First-principles data

gaseous ZrF4(OMe2), name: (dimethyl ether)tetrafluorozirconium
functional: G0W0@ωB97X-D3(BJ)//ωB97X-D3(BJ)
remark: not checked against measurements
binding energy of occupied level 7 counted down from the HOMO, degenerate levels counted once: 15.4 eV
binding energy of occupied level 8 counted down from the HOMO, degenerate levels counted once: 15.6 eV
binding energy of occupied level 9 counted down from the HOMO, degenerate levels counted once: 15.7 eV
binding energy of occupied level 10 counted down from the HOMO, degenerate levels counted once: 17.7 eV
binding energy of occupied level 11 counted down from the HOMO, degenerate levels counted once: 17.9 eV
binding energy of occupied level 12 counted down from the HOMO, degenerate levels counted once: 22.7 eV

gaseous IrMeCl3, name: trichloro(methyl)iridium
functional: G0W0@ωB97X-D3(BJ)//ωB97X-D3(BJ)
remark: not checked against measurements
binding energy of occupied level 7 counted down from the HOMO, degenerate levels counted once: 12.3 eV
binding energy of occupied level 8 counted down from the HOMO, degenerate levels counted once: 12.3 eV
binding energy of occupied level 9 counted down from the HOMO, degenerate levels counted once: 12.9 eV
binding energy of occupied level 10 counted down from the HOMO, degenerate levels counted once: 13.1 eV
binding energy of occupied level 11 counted down from the HOMO, degenerate levels counted once: 13.3 eV
binding energy of occupied level 12 counted down from the HOMO, degenerate levels counted once: 13.7 eV